First-principles data

Task: estimate the TASK result for K2TlTaSe4 in I-42m (-3.6% biaxial strain in the (001) plane, other dimensions held).
Answer: computed band gap 2.94 eV